Computed values

| Compound | Space group | System | Functional | Remark | Result |
|---|---|---|---|---|---|
| Hf2TiC3 | P-3m1 | Zr substituting for Ti, 1 in 4 | LAK | - | electronic density of states near the Fermi level (within about 0.4 eV) 0.118 states/eV per atom |
| CaMg4Hf | P-6m2 | Y substituting for Ca, 25% Y | PW91+SOC | - | electronic density of states near the Fermi level (within about 0.4 eV) 1.004 states/eV per atom |
| HfSnS2Te2 | P3m1 | Bi substituting for Sn, under -0.5% of biaxial strain in the (0001) plane, 1 in 4 | PBE+D3(BJ) | - | electronic density of states near the Fermi level (within about 0.4 eV) 0.297 states/eV per atom |
| Pt3PdGe2Si2 | Pm | neutral Ge vacancy (next to 1 Pd, 5 Pt and 2 Si), 32-atom cell | r2SCAN | - | electronic density of states near the Fermi level (within about 0.4 eV) 0.229 states/eV per atom |
| CsCl-type BeCo | - | - | PBEsol | - | electronic density of states near the Fermi level (within about 0.4 eV) 0.882 states/eV per atom; DOS spin polarization near E$_F$ -41.79 %; maximum atom-resolved spin moment 0.406 Bohr magnetons; free-carrier plasma energy averaged over all directions 7.179 eV; bulk resistivity × MFP, directional mean 4.731 10⁻¹⁶ Ω m² |
| β-tin Si | I4$_1$/amd | neutral H$_\text{i}$ defect, 32-site supercell | PBE | doubtful: the k-mesh, or the interpolation on it, may be too coarse | electronic density of states near the Fermi level (within about 0.4 eV) 0.384 states/eV per atom |
| trigonal LaAl$_2$Ge$_2$ | P$\bar{3}$m1 | - | optB86b-vdW | - | electronic density of states near the Fermi level (within about 0.4 eV) 0.370 states/eV per atom |
| orthorhombic Ba$_2$CaPbNb$_4$O$_{12}$ | Fmmm | neutral Pb$_\text{Ba}$ defect, 40-site supercell | PBEsol | - | electronic density of states near the Fermi level (within about 0.4 eV) 0.295 states/eV per atom |
| monoclinic Cu$_3$Al | P2$_1$/m | Zn$_\text{Al}$ defect, 25% Zn substitution | r2SCAN | - | electronic density of states near the Fermi level (within about 0.4 eV) 0.259 states/eV per atom |
| cubic PtCd$_2$ | Fm$\bar{3}$m | - | PBE | doubtful | electronic density of states near the Fermi level (within about 0.4 eV) 0.315 states/eV per atom |
| tetragonal RuCuAl$_4$ | P4/mmm | Pt$_\text{Cu}$ defect, 25% Pt substitution | LDA | - | electronic density of states near the Fermi level (within about 0.4 eV) 0.369 states/eV per atom |
| Hf2Ti2VN5 | Imm2 | - | vdW-DF-cx | - | electronic density of states near the Fermi level (within about 0.4 eV) 0.507 states/eV per atom; DOS spin polarization near E$_F$ 5.95 % |